First-principles data

## Sc3InAl2N6 (Cm, monoclinic), -1.5% biaxial strain in the (001) plane
GGA-PBEsol results
theoretical lowest direct bandgap: 1.163 eV

## AuPd (P4/mmm, tetragonal), on the lattice of AuCu
GGA-PBE results
basal-plane ρλ: 7.674 10⁻¹⁶ Ω m²
ρ0λ along c: 9.828 10⁻¹⁶ Ω m²
Poisson's ratio from the Hill-averaged bulk and shear moduli: 0.421
isotropic aggregate VP: 4.349 km s⁻¹
transverse elastic wave velocity in the polycrystal: 1.610 km s⁻¹
Debye characteristic temperature from elastic data: 220.6 K